formula & space group & case & method & remark & defect formation energy [eV] \\
\hline
Nb15In & Pm-3m & neutral Nb vacancy (site 4 of 4), 32-atom cell, In-rich & DFT-PBEsol & - & 2.74 \\
MgCd3Hg4Te8 & Pm, #6 & neutral Cd vacancy (VCd) (site 3 of 3), 32-atom cell, from the pure elements & hybrid DFT (HSE06) & doubtful: it includes the strain energy of another functional's geometry & 3.27 \\
BaSrSe2O6 & R-3, #148 & neutral H at an interstitial site (H_i), 30-atom cell, from the pure elements & SOGGA11 & doubtful: it includes the strain energy of another functional's geometry & 1.22 \\
Pd14CuBi & Amm2 & neutral Bi-on-Pd antisite (site 7 of 7), 32-atom cell, from the pure elements & vdW-DF3-opt1 & doubtful: it includes the strain energy of another functional's geometry & -0.61 \\
Sc3In3Ga2N8 & C2/m, #12 & neutral Ga antisite on the In site (GaIn) (site 2 of 2), 48-atom cell, from the pure elements & N12 & doubtful: it includes the strain energy of another functional's geometry & -0.71 \\
Pt5GaP & P4/mmm, #123 & neutral Ga antisite on the Pt site (GaPt) (11-fold site), 28-atom cell, from the pure elements & r²SCAN+SOC & doubtful: it includes the strain energy of another functional's geometry & 0.62 \\
ordered Hg0.4Zn0.6Se & Cm, #8 & neutral Se antisite on the Hg site (SeHg) (site 2 of 2), 30-atom cell, from the pure elements & hybrid DFT (HSE06) & - & 1.88 \\
ordered In0.75Al0.25N & Amm2, #38 & neutral O at an interstitial site (O_i), 32-atom cell, from the pure elements & TPSS & doubtful: it includes the strain energy of another functional's geometry & -0.30 \\
In3Al2AsSb4 & Imm2, #44 & neutral Al vacancy (VAl) (next to 2 As and 2 Sb), 30-atom cell, from the pure elements & DFT (LDA) & doubtful: it includes the strain energy of another functional's geometry & 3.07 \\
Y2ZnAl & Fm-3m, #225 & neutral Zn antisite on the Al site (ZnAl), 32-atom cell, from the pure elements & PET-OMAD-S (machine-learned potential) & - & 0.16 \\
TaV2W3 & P4/mmm, #123 & neutral vanadium vacancy (Vac_V), 24-atom cell, from the pure elements & DFT-PBEsol & - & 4.18 \\
Hg2Zn4S3Se3 & P1, #1 & neutral Hg vacancy (VHg) (next to 4 S), 24-atom cell, from the pure elements & DFT (r2SCAN) & - & 2.72 \\
ordered Cs1.5Rb0.5S & P-4m2, #115 & neutral S vacancy (VS), 24-atom cell, from the pure elements & PBEsol+D3(BJ) & doubtful: it includes the strain energy of another functional's geometry & 4.97 \\
Cd4Hg2S5Te & C222, #21 & neutral F at an interstitial site (F_i), 24-atom cell, from the pure elements & LAK & doubtful: it includes the strain energy of another functional's geometry & -1.78 \\
In7GaP6As2 & Pm, #6 & neutral In vacancy (VIn) (site 7 of 7), 32-atom cell, from the pure elements & DFT (r2SCAN) & - & 4.11 \\
MgScCu4 & F-43m, #216 & neutral Sc antisite on the Mg site (ScMg), 48-atom cell, from the pure elements & PET-MAD-S 1.6 (machine-learned potential) & - & 0.19 \\
YbAl2Si2 & P-3m1, #164 & neutral Al vacancy (VAl), 30-atom cell, from the pure elements & PET-OMat-S (machine-learned potential) & doubtful: it relaxed to a cell whose proportions differ from the given one's by over 8% & 0.87 \\
HfSnS2Te2 & P-3m1 & neutral Sn vacancy, 24-atom cell, from the pure elements & OFR2 & doubtful: it includes the strain energy of another functional's geometry & 3.26 \\
Ca3Mg2Al & Cmmm, #65 & neutral Al vacancy (VAl), 36-atom cell, from the pure elements & PET-OMat-S (machine-learned potential) & - & 0.84 \\
Nb5SiAs2 & C2/c, #15 & neutral H at an interstitial site (H_i), 32-atom cell, from the pure elements & r²SCAN+SOC & doubtful: it includes the strain energy of another functional's geometry & 0.14 \\
PtAu & P63/mmc, #194 & neutral Pt vacancy (VPt), 48-atom cell, Pt-rich & r²SCAN+SOC & doubtful: it includes the strain energy of another functional's geometry & 1.17 \\
MgSc4C2S & P-6m2 & neutral Sc vacancy (6-fold site), 32-atom cell, from the pure elements & rev-vdW-DF2 & doubtful: it includes the strain energy of another functional's geometry & 5.15 \\
LaRuCoB2 & I-4m2, #119 & neutral La vacancy (VLa), 25-atom cell, from the pure elements & hybrid DFT (HSE06) & doubtful: it includes the strain energy of another functional's geometry & 4.31 \\
PtGeS2Se & C2/m, #12 & neutral S antisite on the Ge site (SGe), 30-atom cell, from the pure elements & r²SCAN+rVV10+SOC & doubtful: it includes the strain energy of another functional's geometry & 2.99 \\
Sr3Ag2Ga7 & C2/m, #12 & neutral Ga vacancy (VGa) (7-fold site), 36-atom cell, from the pure elements & DFT-PBEsol & - & 1.22 \\
Pd4AuZn5 & P4/mmm, #123 & neutral Zn vacancy (VZn) (site 1 of 3), 40-atom cell, from the pure elements & DFT-PBEsol & - & 1.71 \\
TaNbW2S8 & P-6m2 & neutral W vacancy, 48-atom cell, from the pure elements & rVV10 & - & 5.48 \\
Sc6AlN7 & C2/m, #12 & neutral Sc vacancy (VSc) (site 3 of 3), 42-atom cell, from the pure elements & PET-OMAD-S+D3(BJ) (machine-learned potential) & - & 9.88 \\
LiTiIrSi & F-43m & neutral Si vacancy, 64-atom cell, from the pure elements & PET-OMat-S (machine-learned potential) & - & 3.81 \\
W2Ru5Co & Amm2, #38 & neutral O at an interstitial site (O_i), 32-atom cell, from the pure elements & hybrid DFT (HSE06) & doubtful: it includes the strain energy of another functional's geometry & 0.07 \\
Ti3CoAl8 & P2/m, #10 & neutral Co antisite on the Ti site (CoTi) (next to 10 Al and 2 Co), 24-atom cell, from the pure elements & MS-B86bl & doubtful: it includes the strain energy of another functional's geometry & 1.01 \\
CrIr2 & P-62m, #189 & neutral Ir antisite on the Cr site (IrCr) (site 2 of 2), 27-atom cell, Cr-rich & DFT (r2SCAN) & - & 0.47 \\